[PBE0-D3(BJ)//ωB97X-D3(BJ)] the gas-phase dissociative electron attachment e⁻ + Fe(C6H6)(C4H6) → Fe(C4H6)⁻ + C6H6, ligand: butadiene (remark: not checked against measurements; the double hybrid and the other functionals disagree; a ground state's spin is unsure): thermochemical threshold energy at 0 K = 0.93 eV
[ωB97M-V//ωB97X-D3(BJ)] gas-phase dissociative electron attachment e⁻ + SbCl3(py) → SbCl2(py)⁻ (as loosely held pieces) + Cl, py: pyridine (remark: not checked against measurements): thermochemical threshold energy at 0 K = 1.56 eV
[PBE0-D3(BJ)//ωB97X-D3(BJ)] gas-phase dissociative ionization e⁻ + MgCp(vinyl) → Mg(vinyl) + Cp⁺ + 2 e⁻ (remark: not checked against measurements): thermochemical threshold energy at 0 K = 11.74 eV
[ωB97M-V//ωB97X-D3(BJ)] gas-phase dissociative electron attachment e⁻ + BH(tBu)2 → B(tBu)2⁻ + H (remark: not checked against measurements; a ground state's spin is unsure): thermochemical threshold energy at 0 K = 4.32 eV
[PBE0-D3(BJ)//ωB97X-D3(BJ)] the gas-phase dissociative electron attachment e⁻ + Pd(OH)(Me-amd) → Pd(Me-amd) + OH⁻, Me-amd: N,N'-dimethylacetamidinato (remark: not checked against measurements): thermochemical threshold energy at 0 K = 1.33 eV
[CCSD(T)//ωB97X-D3(BJ)] gas-phase dissociative electron attachment e⁻ + Si(OH)2(OEt)2 → Si(OH)2(OEt) + OEt⁻ (remark: not checked against measurements): thermochemical threshold energy at 0 K = 3.75 eV
[r2SCAN-D4//ωB97X-D3(BJ)] the gas-phase dissociative electron attachment e⁻ + Ti(C5Me5)H3 → Ti(C5Me5)H2 + H⁻ (remark: not checked against measurements): thermochemical threshold energy at 0 K = 1.88 eV
[ωB97M-V//ωB97X-D3(BJ)] gas-phase dissociative ionization e⁻ + YH(NEtMe)2 → Y(NEtMe)2 + H⁺ + 2 e⁻ (remark: not checked against measurements): thermochemical threshold energy at 0 K = 16.62 eV
[CCSD(T)//ωB97X-D3(BJ)] gas-phase dissociative electron attachment e⁻ + Ga(NHMe)3 → Ga(NHMe)2⁻ + NHMe (remark: not checked against measurements): thermochemical threshold energy at 0 K = 2.02 eV
[CCSD(T)//ωB97X-D3(BJ)] gas-phase dissociative electron attachment e⁻ + WMe5 → WMe4 + CH3⁻ (remark: not checked against measurements): thermochemical threshold energy at 0 K = 1.74 eV
[CCSD(T)//ωB97X-D3(BJ)] gas-phase dissociative electron attachment e⁻ + SiMe2F(NHSiMe3) → SiMe2(NHSiMe3)⁻ + F (remark: not checked against measurements): thermochemical threshold energy at 0 K = 5.88 eV
[B2GP-PLYP-D3(BJ)//ωB97X-D3(BJ)] the gas-phase dissociative ionization e⁻ + NbCl5(thf) → NbCl5⁺ + THF + 2 e⁻, thf: tetrahydrofuran (remark: not checked against measurements): thermochemical threshold energy at 0 K = 11.23 eV